Computed values

MACE-MPA-0 (machine-learned potential) run on Zn6SnMgO8 (Cm) (remark: doubtful: the cell and its end members may not have kept one structure) finished: energy of mixing ΔE_mix (reference states: MgZn3O4 and SnZn3O4, both in space group Cm) = 27.14 meV per atom